DFT results

Zn_Si in NiSi(010) (Ni/Si-terminated, site depth 3.3 Å) (cell edges b₀ < a₀ < c₀) was studied in r2SCAN+rVV10 on rescaled rev-vdW-DF2 geometries (remark: the same calculation in rev-vdW-DF2 missed its lab check on pure metals), where its substitution energy of Zn for Si relative to bulk Zn and bulk Si equals 0.63 eV and its segregation energy ΔE_seg referenced to a like site 5.0 Å beneath the surface (negative values favour this site) equals -0.07 eV.

The band of the rock of PH2 bonded to Si (one mode per cell) at the reacting site after the step PH3(g) → PH2* + H* (at the two atoms of one dimer (bare Si and bare Si)) on clean Si0.75Ge0.25(001)-2×1 (2.4 nm² cell) was studied in r2SCAN+rVV10 (remark: the product may have lower forms), where its harmonic normal-mode frequency equals 692 1/cm and its harmonic freq. (deuterated, H → D) equals 510 1/cm.